Crystal  Symmetry  Case  Theory  out-of-plane strain ε⊥ for the (0001) orientation [%]
4H-SiC  P63mc  +3.6% biaxial strain in the (0001) plane  GGA-PBE  -0.630
ordered YIn0.5Ga0.5O3  P-6m2, #187  -1% (0001) biaxial strain  GGA-PBEsol  1.136
CHf3N2  P-3m1, #164  +1.6% (0001) biaxial strain  GGA-PBE  -1.005
Ni4Pt  R-3m, #166  +1% (0001) biaxial strain  GGA-PBE  -0.674
CdZn3S3Se  P3m1  +3% biaxial strain in the (0001) plane  GGA-PBEsol  -1.968
MgZnO2  R-3m  -0.5% biaxial strain in the (0001) plane  DFT-LDA  0.321
ordered InP0.5As0.5  R3m, #160  +1.2% (0001) biaxial strain  GGA-PBE  -0.674
Sn3S5Se  P3m1  -0.75% biaxial strain in the (0001) plane  PBE+D3(BJ)  0.667
H2CdO2  P-3m1  -1% biaxial strain in the (0001) plane  r2SCAN+D3(BJ)  0.921
Ag2MnO4Si  P-3m1, #164  +3% (0001) biaxial strain  PBE+D3(BJ)  -1.454
S2Se2VZr  P-3m1, #164  -1.5% (0001) biaxial strain  PBE+D3(BJ)  0.758
Al2Ga3InSb6  P31m, #157  -1.2% (0001) biaxial strain  GGA-PBEsol  0.536